Computed values

r2SCAN and HSE06 predicts that rubidium sodium iridium oxide (Rb2Na2IrO4) (P21/c) has a highest polar longitudinal frequency of 710 cm-1.
DFT-r2SCAN gives Ca4Ta2O9 (P21/c) a rms displacement along one axis at 298 K (Ca) of 0.083 Å, a rms displacement along one axis at 298 K (Ta) of 0.058 Å and a rms displacement along one axis at 298 K (O) of 0.086 Å.